DFT results

crystal & system & theory & remark & result \\
\hline
θ-phase TaN(0001) capped by one monolayer of NH in the next N positions & reaction N-H* + MoF6 → N-MoF5* + HF, 0.89 nm² periodic slab model & r²SCAN+rVV10 & not checked against measurements; its electronic state is in doubt & ΔE_rxn (separated reactants → adsorbed products) -1.35 eV; reaction energy from the separated reactants to the separated products -1.12 eV; desorption energy of the gaseous by-product 0.24 eV \\
Ru (0001), bare & reaction Ru(EtCp)2 → C14H17Ru* + H* (by C-H scission; Ru(EtCp)2 = bis(ethylcyclopentadienyl)ruthenium) at a full inhibitor layer of benzoic acid (bound by PhCOOH → C7H5O2* + ½ H2; 1.9 per nm²), less one molecule per cell,, 1.57 nm² periodic slab model & optB88-vdW//r²SCAN+rVV10 & not checked against measurements; no path to this product was searched; the inhibitors move aside, over an unknown barrier & ΔE_rxn (separated reactants → adsorbed products) -3.03 eV \\
W (110), bare & reaction C6H5S* + H2 → PhSH + H* at a full inhibitor layer of benzenethiol (bound by PhSH → C6H5S* + ½ H2; 2.0 per nm²), 1.48 nm² periodic slab model & rev-vdW-DF2//r²SCAN+rVV10 & r2SCAN+rVV10 missed its lab check on layers' densities and losses & ΔE_rxn (separated reactants → adsorbed products) 1.14 eV; reaction energy from the separated reactants to the separated products 3.61 eV; desorption energy of the gaseous by-product 2.47 eV \\
chlorine-functionalized SiO2(101) in the α-cristobalite phase with 4.9 Cl per nm² & reaction MoOCl4 → MoOCl4(Cl)* (in which the surface's Si-Cl bond parts, with what it took from the surface in brackets), 1.63 nm² periodic slab model & r²SCAN+rVV10 & not checked against measurements & ΔE_rxn (separated reactants → adsorbed products) -0.19 eV \\